Simulation summary

bare (0001)-oriented cobalt surface, Cl atom (in Cl2Si; bonded to Si, and to Co of the surface) of reacted Si2Cl6 (split into Cl3Si2 (on Co) and 3 × Cl (on Co)), adsorbate coverage of 1.19 per nm² by r2SCAN ΔSCF on r2SCAN+rVV10 geometries (remark: not checked against measurements; other products may be lower) => Cl 2p3/2 core-electron binding energy shift (ΔCEBE) relative to Cl bound to Si in an isolated Si2Cl6 molecule once the adsorbate-free substrate's work function is added -2.53 eV, initial-state contribution to the Cl 2p3/2 core-level shift relative to Cl bonded to Si in gas-phase Si2Cl6, with the work function of the adsorbate-free surface added 0.10 eV, final-state contribution to the Cl 2p3/2 core-level shift relative to Cl bonded to Si in gas-phase Si2Cl6, with the work function of the adsorbate-free surface added -2.63 eV
bare (110)-oriented molybdenum surface, Cl atom (bonded to Mo, and to 3 Mo of the surface) of intact adsorbed MoO2Cl2, adsorbate coverage of 0.89 per nm² by r2SCAN ΔSCF on r2SCAN+rVV10 geometries (remark: not checked against measurements; partly dissociated, with a bond stretched by over 18%; at best metastable, as a reacted form is lower) => Cl 2p3/2 core-electron binding energy shift (ΔCEBE) relative to Cl bound to Mo in an isolated MoO2Cl2 molecule once the adsorbate-free substrate's work function is added -2.41 eV, initial-state contribution to the Cl 2p3/2 core-level shift relative to Cl bonded to Mo in gas-phase MoO2Cl2, with the work function of the adsorbate-free surface added 0.55 eV, final-state contribution to the Cl 2p3/2 core-level shift relative to Cl bonded to Mo in gas-phase MoO2Cl2, with the work function of the adsorbate-free surface added -2.96 eV
bare a-Al2O3, Cl atom (bonded to Hf; Cl-Hf 2.36 Å) of intact adsorbed HfCl4, adsorbate coverage of 0.90 per nm² by HSE06 ΔSCF on r2SCAN+rVV10 geometries (remark: not checked against measurements; one small patch, and a learned potential made the glass; at best metastable, as a reacted form is lower) => Cl 2p3/2 XPS chemical shift referenced to the Cl atom bonded to Hf in the free HfCl4 molecule -1.44 eV
Ir(111), with a quarter layer of O in fcc hollows (2×2), Cl atom (in AlCl2; bonded to Al) of reacted AlMeCl2 (split into AlCl2 (on Ir and O) and CH3 (on O)), coverage 0.98 per nm² by RPBE ΔSCF on r2SCAN+rVV10 geometries (remark: not checked against measurements; other products may be lower) => core-level Cl 2p3/2 binding-energy shift (relative to Cl bonded to Al in gaseous AlMeCl2, after adding the adsorbate-free surface's work function) -2.00 eV
bare a-InGaZnO4, Cl atom (bonded to Ta, and to Ga of the surface) of intact adsorbed TaCl5, adsorbate coverage of 0.86 per nm² by HSE06 ΔSCF on r2SCAN+rVV10 geometries (remark: not checked against measurements; one small patch, and a learned potential made the glass; partly dissociated, with a bond stretched by over 18%; a bond of the surface opens) => Cl 2p3/2 binding energy shift vs. Ta-bonded Cl in gaseous TaCl5 (Cl–Ta bond length 2.32 Å) -0.06 eV
bare CoSi2(111), ending in a Si-Co-Si trilayer, Cl atom (bonded to Si and Co of the surface) of reacted TiCl4 (split into Cl3Ti (on Co and Si) and Cl (on Co and Si)), coverage 0.91 per nm² by r2SCAN ΔSCF on r2SCAN+rVV10 geometries (remark: not checked against measurements; other products may be lower) => Cl 2p3/2 core-electron binding energy shift (ΔCEBE) relative to Cl bound to Ti in an isolated TiCl4 molecule once the adsorbate-free substrate's work function is added -1.81 eV, initial-state contribution to the Cl 2p3/2 core-level shift relative to Cl bonded to Ti in gas-phase TiCl4, with the work function of the adsorbate-free surface added 0.74 eV, final-state contribution to the Cl 2p3/2 core-level shift relative to Cl bonded to Ti in gas-phase TiCl4, with the work function of the adsorbate-free surface added -2.55 eV
bare Ru(0001), Cl atom (bonded to Zr, and to 2 Ru of the surface; one of 2 alike) of intact adsorbed ZrCl4, coverage 0.99 per nm² by RPBE ΔSCF on r2SCAN+rVV10 geometries (remark: not checked against measurements) => Cl 2p3/2 core-electron binding energy shift (ΔCEBE) relative to Cl bound to Zr in an isolated ZrCl4 molecule once the adsorbate-free substrate's work function is added -1.99 eV
CH3-terminated amorphous SiO2 (4.1 Si-CH3 nm⁻²), Cl atom (in BCl2; bonded to B; one of 2 alike) of reacted BCl3 (split into CH3BCl2 (with CH3 from the slab, with no bond to the surface) and Cl (on Si)), adsorbate coverage of 0.69 per nm² by r2SCAN ΔSCF on r2SCAN+rVV10 geometries (remark: not checked against measurements; one small patch, and a learned potential made the glass; other products may be lower) => Cl 2p3/2 XPS chemical shift referenced to the Cl atom bonded to B in the free BCl3 molecule -1.50 eV, initial-state contribution to the Cl 2p3/2 core-level shift relative to Cl bonded to B in gas-phase BCl3 -0.83 eV, electronic relaxation part of the chlorine 2p3/2 XPS shift, referenced to Cl attached to B in BCl3 vapour -0.67 eV